Calculated properties

r2SCAN+rVV10 gives a t-ZrO2 (110) slab in vacuum (P42/nmc, 5 cation layers) (indices based on a 3.6 × 3.6 × 5.2 Å unit cell, bare surfaces, symmetry preserved) (remark: not checked against measurements; keeps its phase only while its symmetry is held) a relative energy (vs. this slab's lowest-energy structure found) of 198 meV per cation.